low-density non-crystalline InGaZnO4 (mass density 4.75 g/cm³), Zn atom (bonded to 4 O; 3.57 Å from the defect) at interstitial H (charge +1; as a hydroxyl; nearest metals In at 2.6 Å, In at 2.7 Å, Zn at 3.0 Å, Zn at 3.6 Å and Zn at 3.8 Å) | LAK on r2SCAN geometries (remark: such values missed their lab check; a learned potential made the glass) | ⁶⁷Zn quadrupole coupling C_Q (eQV_zz/h) 27.3 MHz
H_i in the Ru(0001)/a-SiO2/Ru(0001) stack with 1.1 excess O per nm², site 9.7 Å from the electrode's outer plane (interface 1, in a-SiO2), 10.5×10¹³ /cm² | r2SCAN meta-GGA (remark: one site in one model; a lone defect's would differ; only one void was searched; not checked against measurements) | E_f(EF,electrode) relative to molecular H2 1.81 eV
CH4 adsorbed on a bare GaAs(110) slab, coverage 0.74 × 10¹⁴ cm⁻², molecular state | r2SCAN+rVV10 | distortion energy of the surface on adsorption 0.00 eV | adsorbate contribution to the deformation energy 0.00 eV | interaction term of the adsorption energy, with adsorbate and surface in their deformed geometries -0.19 eV | nonlocal dispersion contribution to the adsorption energy -0.11 eV | adsorption-induced change in zero-point energy 0.02 eV | highest-frequency harmonic mode of the adsorbate 3144 cm⁻¹
(101) surface of α-cristobalite SiO2 with a single-silanol density of 4.9 nm⁻², Ge atom (bonded to 2 H, and to O of the surface) of intact adsorbed GeH2, at a coverage of 0.61/nm² | r2SCAN ΔSCF on r2SCAN+rVV10 geometries (remark: not checked against measurements; a 3p hole stands in for the 3d one; at best metastable, as a reacted form is lower) | Ge 3d5/2 BE shift from Ge with 2 bonded H neighbors in GeH2 vapor -1.79 eV | Ge 3d5/2 BE shift, initial-state part (reference: Ge bonded to 2 H in gas-phase GeH2) -0.38 eV | screening contribution to the Ge 3d5/2 binding energy shift with respect to Ge bound to 2 H atoms in gaseous GeH2 -1.41 eV